## Ca₂TiMoO₆ in P1̄, No. 2
r2SCAN+U and HSE06 results
high-frequency dielectric constant ε∞: 6.60
ionic dielectric constant: 64.1
RI: 2.57
birefringence δ: 0.530
sub-gap reflectivity R: 0.193
electronic polarisability: 18.0 Å³ per formula unit